Computed values

Compound, Space group, Case, Method, Remark, Result
Na2PbHgCl6, R3, -, HSE06, -, calculated band gap E_g 3.34 eV
LaHfNbO6, P-31c, "+1% biaxial strain in the (0001) plane, other dimensions held", r²SCAN+D3(BJ)-ATM, -, lowest optical phonon frequency at Γ (imaginary shown as negative) 66.11 cm⁻¹; ⟨ε_∞⟩ 4.314; isotropically averaged refractive index n(λ → ∞) 2.077; extraordinary minus ordinary refractive index -0.193
FrScSe2, P63/mmc, -, HSE06, -, calculated band gap E_g 2.28 eV
CoCuAl2, Fm-3m, -, PBEsol, -, volume per atom 12.0 A^3/atom
PdCuZn2, Pmmn, -, r2SCAN, -, volume per atom 13.3 A^3/atom
AgAlS2, P3m1, +2.25% shear strain between [0001] and [11-20], MACE-MPA-0 (machine-learned potential), -, E_strain 0.569 meV atom⁻¹; shear stress 0.413 GPa
TaNb5, Cmmm, on the lattice of TaMo5, HSE06, -, N(E) within ~0.2 eV of E_F 1.055 states/eV per atom
BeCd3SeTe3, Cm, -, PBEsol, -, formation enthalpy -0.37 eV/atom
B2 PtAl, -, -, rVV10+SOC, -, volume per atom 15.0 A^3/atom
HfW2N3, R32, -, HSE03+SOC, -, calculated band gap E_g 0.00 eV
orthorhombic SrCuO2, -, under biaxial strain of -3% in the (010) plane, r2SCAN, -, lowest optical phonon frequency at Γ (imaginary shown as negative) 79.46 cm⁻¹
SrCaCdAsSb, Cmc21, "uniaxial [100] strain of +2%, laterally clamped", PBEsol, without LO-TO splitting, highest-frequency Γ mode without LO–TO splitting 213 cm⁻¹
Ti3MoNi2, P4/mmm, -, PBEsol, -, N(E) within ~0.2 eV of E_F 1.147 states/eV per atom; G_VRH 49.34 GPa; Hill Young's modulus E_H 135.1 GPa; C11 244.2 GPa; C12 163.6 GPa; C13 119.3 GPa
YHfZn4, P4/mmm, -, mBEEF, -, N(E) within ~0.2 eV of E_F 0.547 states/eV per atom
LiCa2Mg3Au6, Cmmm, -, optB88-vdW, doubtful: it includes the strain energy of another functional's geometry, formation enthalpy -0.72 eV/atom
ordered SrBr0.25Cl0.75I, P1, -, rVV10, -, volume per atom 39.1 A^3/atom
AuGaTe2, P3m1, -, rVV10, -, calculated band gap E_g 0.00 eV
LuSeF, P4/nmm, -, PBEsol, without LO-TO splitting, highest-frequency Γ mode without LO–TO splitting 313 cm⁻¹
YSc2AlN4, R-3m, +0.8% biaxial strain in the (10-10) plane, r2SCAN, -, calculated band gap E_g 0.59 eV
TiTaB2, Amm2, -, SevenNet-l3i5 (machine-learned potential), without LO-TO splitting, highest-frequency Γ mode without LO–TO splitting 598 cm⁻¹
ordered Sr0.5Ca0.5F2, P4/mmm, "superlattice, 1/1 stacking", HSE06, -, calculated band gap E_g 9.07 eV
Rb2NaRhI6, P-3m1, -, r²SCAN+D3(BJ), -, static dielectric constant κ 7.6
PdSbAs, Pmn21, under biaxial strain of +1.6% in the (001) plane, r2SCAN, -, lattice parameter a 4.014 Å; cell length b 5.203 Å; lattice constant c 6.264 Å; mass density 7.695 g/cm3; average nearest-neighbor distance 2.559 Å; minimum first-shell coordination distance d_min of Pd 2.515 Å
TaW2Mo, Immm, pressure: 4 GPa, LDA, -, volume per atom 15.5 A^3/atom